Calculated properties

We ran transition-state theory on optB88-vdW//r2SCAN+rVV10 on the reaction O-H* + MoO2Cl2 → O-MoO2Cl* + HCl at a full inhibitor layer of tris(dimethylamino)(methyl)silane (bound by SiMe(NMe2)3 + H* → SiC5H15N2* + C2H7N; 1.8 per nm²), less one molecule per cell, on a-Al₂O₃ (7.2 OH/nm²) (1.11 nm² cell, gas at 10 Pa) (remark: not checked against measurements; one patch of a glass that a learned potential made; other bonds change too; the slab has a lower form; with estimated vibrations) and found that its Arrhenius activation energy Ea with the adsorbed state as initial state, T = 400 °C is 0.42 eV, its log10 of the rate constant from the adsorbed state in s⁻¹ at 400 °C is 10.0, its log10 of the reverse rate constant in s⁻¹ at 400 °C is 8.5, its Arrhenius-form activation energy for release of the gaseous product from the surface at 400 °C is 0.78 eV, its lg(k_des/s⁻¹) for gaseous product desorption, T = 400 °C is 9.8 and its log10 of the reactive uptake coefficient at 400 °C is 0.0.
When the reaction HfCp(NMe2)3 → C11H22HfN3* + H* (by C-H scission; HfCp(NMe2)3 = (cyclopentadienyl)tris(dimethylamido)hafnium) at a full inhibitor layer of pyridine (bound by pyridine → pyridine*; 2.5 per nm²), less one molecule per cell, on bare Ru(0001) (1.57 nm² cell, gas at 10 Pa) is calculated with transition-state theory on optB88-vdW//r2SCAN+rVV10 (remark: not checked against measurements; with estimated vibrations), the Arrhenius activation energy Ea with the adsorbed state as initial state, T = 250 °C is 0.58 eV, the log10 of the rate constant from the adsorbed state in s⁻¹ at 250 °C is 7.5, the log10 of the reverse rate constant in s⁻¹ at 250 °C is 5.5 and the log10 of the reactive uptake coefficient at 250 °C is -0.1.
We ran transition-state theory on ωB97M-V//r2SCAN+rVV10 on the reaction OH* + PhCOOH → C7H5O2* + H2O (PhCOOH = benzoic acid) on a-SiO₂ (4.1 OH/nm²) (1.45 nm² cell, gas at 10 Pa) (remark: r2SCAN+rVV10 missed its lab check on sticking probabilities; an unconfirmed saddle; one patch of a glass that a learned potential made; the slab has a lower form; with estimated vibrations) and found that its Arrhenius activation energy Ea with the adsorbed state as initial state, T = 250 °C is 1.23 eV, its log10 of the rate constant from the adsorbed state in s⁻¹ at 250 °C is 2.6, its log10 of the reverse rate constant in s⁻¹ at 250 °C is 5.9 and its log10 of the reactive uptake coefficient at 250 °C is -3.8.
We ran transition-state theory on ωB97M-V//r2SCAN+rVV10 on the reaction N-H* + Ge2H6 → N-GeH3* + GeH4 on a-Si₃N₄ with an areal density of 4.3 per nm² for NH₂ and 4.3 per nm² for NH (1.16 nm² cell, gas at 10 Pa) (remark: r2SCAN+rVV10 missed its lab check on sticking probabilities; its edge-sharing tetrahedra may be unusually reactive; one patch of a glass that a learned potential made; the slab has a lower form) and found that its Arrhenius activation energy Ea with the adsorbed state as initial state, T = 250 °C is 1.54 eV, its log10 of the rate constant from the adsorbed state in s⁻¹ at 250 °C is -2.6, its log10 of the reverse rate constant in s⁻¹ at 250 °C is -1.8 and its log10 of the reactive uptake coefficient at 250 °C is -14.2.